r²SCAN+rVV10 predicts that the reaction N (adatom) + P (top layer) → N (top layer) + P (adatom) (incorporation of an adatom) on clean GaP(110) (1.25 nm² cell) (remark: not checked against measurements; includes a rearrangement of the surface) has an E_inc (negative = favorable) of -0.26 eV.